DFT results

NaO$_6$RhSr$_3$ (space group R-3c) by r2SCAN → K/μ 1.97, longitudinal wave velocity 5.74 km/s, transverse sound velocity 3.16 km/s, Debye sound velocity v$_D$ 3.52 km/s, θ$_D$ 435 K, minimal lattice thermal conductivity (k$_{min}$) 1.2 W m⁻¹ K⁻¹
CrO$_8$P$_2$V (space group P1) by r2SCAN+U → K/μ 2.54, longitudinal wave velocity 8.45 km/s, transverse sound velocity 4.29 km/s, Debye sound velocity v$_D$ 4.81 km/s, θ$_D$ 631 K, minimal lattice thermal conductivity (k$_{min}$) 1.8 W m⁻¹ K⁻¹
Ge$_5$Ir$_3$Tb$_2$ (space group Ibam) by r2SCAN (remark: metallic, and in good metals electrons carry most of the heat) → K/μ 2.64, longitudinal wave velocity 4.47 km/s, transverse sound velocity 2.24 km/s, Debye sound velocity v$_D$ 2.51 km/s, θ$_D$ 286 K, minimal lattice thermal conductivity (k$_{min}$) 0.73 W m⁻¹ K⁻¹
BaO$_{17}$V$_{10}$ (space group C2/c) by r2SCAN+U → K/μ 1.96, longitudinal wave velocity 7.66 km/s, transverse sound velocity 4.22 km/s, Debye sound velocity v$_D$ 4.71 km/s, θ$_D$ 633 K, minimal lattice thermal conductivity (k$_{min}$) 1.8 W m⁻¹ K⁻¹